DFT results

Within WC, NiPRh [P4/nmm] is found to have a N(E) within ~0.2 eV of E$_{F}$ of 0.137 states/eV per atom.
AgTi$_{2}$ [I4/mmm] (uniaxially strained by +1% along [100]) was studied in DFT-LDA, where its N(E) within ~0.2 eV of E$_{F}$ equals 0.761 states/eV per atom, its Fermi velocity averaged over the Fermi surface equals 3.207 10⁵ m/s, its ΔE vs. the undeformed cell equals 0.441 meV/atom and its uniaxial stress (tension positive) equals 0.983 GPa.
Within r²SCAN, As$_{2}$LaPd$_{2}$Sr [P$\bar{3}$m1] is found to have a N(E) within ~0.2 eV of E$_{F}$ of 0.238 states/eV per atom, an orientationally averaged unscreened plasma frequency of 3.554 eV, a ħω_p,ab of 4.337 eV, a Drude plasma energy ħω_p along the c axis of 0.523 eV, a mean ρ$_{0}$ × λ over crystal directions of 27.17 10⁻¹⁶ Ω m² and a basal-plane ρλ of 18.24 10⁻¹⁶ Ω m².
CaGaRhSr [R3m] was studied in optB86b-vdW, where its N(E) within ~0.2 eV of E$_{F}$ equals 0.722 states/eV per atom and its Fermi velocity averaged over the Fermi surface equals 4.351 10⁵ m/s.
Within r²SCAN, Al$_{5}$Mg [P1] is found to have a N(E) within ~0.2 eV of E$_{F}$ of 0.371 states/eV per atom.
RhW [Pmma] was studied in r²SCAN, where its N(E) within ~0.2 eV of E$_{F}$ equals 0.722 states/eV per atom, its Fermi velocity averaged over the Fermi surface equals 5.154 10⁵ m/s, its orientationally averaged unscreened plasma frequency equals 6.766 eV and its mean ρ$_{0}$ × λ over crystal directions equals 6.803 10⁻¹⁶ Ω m².
Cu$_{2}$GeS$_{3}$ [Imm2] was studied in SOGGA, where its N(E) within ~0.2 eV of E$_{F}$ equals 0.085 states/eV per atom.
Within HSE, P$_{2}$Ti$_{2}$YZr [I4mm] (at the lattice parameters of ScZrTi$_{2}$P$_{2}$) is found to have a N(E) within ~0.2 eV of E$_{F}$ of 0.524 states/eV per atom.
HfPd2P2 [P-3m1] was studied in GGA-PBEsol, where its N(E) within ~0.2 eV of E$_{F}$ equals 0.606 states/eV per atom, its Hill shear modulus equals 55.90 GPa, its VRH Young's modulus equals 150.8 GPa, its single-crystal elastic constant C11 equals 233.9 GPa, its single-crystal elastic constant C12 equals 119.9 GPa and its single-crystal elastic constant C13 equals 143.3 GPa.
η-N$_{2}$Ti$_{3}$ [R$\bar{3}$m] was studied in DFT-LDA, where its N(E) within ~0.2 eV of E$_{F}$ equals 0.541 states/eV per atom.
Zr4Cu3In [P4/mmm] was studied in BEEF-vdW, where its N(E) within ~0.2 eV of E$_{F}$ equals 1.121 states/eV per atom.
P$_{2}$PdPtY$_{2}$ [P$\bar{6}$m2] was studied in HSE12s, where its N(E) within ~0.2 eV of E$_{F}$ equals 0.319 states/eV per atom.
LaRh$_{2}$Zn$_{3}$ [P6/mmm] (ε = +2% along [1$\bar{1}$00], all other strain components zero) was studied in GGA-PBEsol, where its N(E) within ~0.2 eV of E$_{F}$ equals 0.527 states/eV per atom, its ΔE vs. the undeformed cell equals 2.972 meV/atom and its uniaxial stress (tension positive) equals 2.711 GPa.
GaInBi2 [R3m] was studied in rSCAN, where its N(E) within ~0.2 eV of E$_{F}$ equals 0.085 states/eV per atom.
AuInSn [P63mc] was studied in r²SCAN+rVV10, where its N(E) within ~0.2 eV of E$_{F}$ equals 0.427 states/eV per atom.
NaGaSTe [P-3m1] (on the lattice of InGaSTe) was studied in DFT-LDA, where its N(E) within ~0.2 eV of E$_{F}$ equals 0.678 states/eV per atom.